r2SCAN run on Cd2Hg2ZnTe5 (I-4m2, no. 119) finished: calculated width of the largest electronic gap close to EF = 0.435 eV, calculated E_gap (HOMO-LUMO) = 0.435 eV
HLE16 run on Ag2HgSiS3Se (Cm), Fe substituting for Si, 1 in 4 (remark: doubtful: the moment doesn't fit the electron count, so bands are partly filled on this k-mesh) finished: calculated width of the largest electronic gap close to EF = 0.571 eV, calculated E_gap (HOMO-LUMO) = 0.000 eV
GW (G0W0 from r2SCAN) run on CdZn3Te4 (Pmm2, no. 25), neutral point defect V_Te (next to 2 Cd and 2 Zn), 32-atom supercell finished: calculated width of the largest electronic gap close to EF = 2.484 eV, calculated E_gap (HOMO-LUMO) = 2.484 eV
PBEsol run on NaMgSb (P4/nmm, no. 129), point defect Li_Mg, 1 out of 8 finished: calculated width of the largest electronic gap close to EF = 1.000 eV, calculated E_gap (HOMO-LUMO) = 0.000 eV
HSE06 run on CuFeI4 (C2), neutral Cu vacancy, 36-atom cell finished: calculated width of the largest electronic gap close to EF = 1.568 eV, total magnetic moment per cell = 1 μB, maximum local spin moment = 3.771 μB
HISS run on AlSeO4F (P-1, no. 2), neutral point defect V_Al (site 1 of 2), 28-atom supercell finished: calculated width of the largest electronic gap close to EF = 3.184 eV, calculated E_gap (HOMO-LUMO) = 0.183 eV, total magnetic moment per cell = 3 μB, maximum local spin moment = 0.611 μB
HSE06 run on NaCd2GaO4 (I-42m) finished: calculated width of the largest electronic gap close to EF = 2.456 eV, calculated E_gap (HOMO-LUMO) = 2.456 eV
HISS run on Sc4InAlN6 (P3m1, no. 156), point defect P_N (site 1 of 6), 1 out of 24 finished: calculated width of the largest electronic gap close to EF = 1.605 eV, calculated E_gap (HOMO-LUMO) = 1.605 eV